Formula & Symmetry & Theory & Result \\
\hline
Ca6ZrO8 & Fm-3m & r²SCAN & shear modulus 73 GPa; Young's modulus 180 GPa \\
LaZnGe & P63/mmc & r²SCAN & volume 23.1 Å^3/atom \\
Hg7Cd16OsSe16S8 & P1 & r²SCAN & magnetic moment per atom 0.00 μ_B/atom \\
Rb2CN2 & C2/m & r²SCAN & shear modulus 10 GPa; Young's modulus 26 GPa \\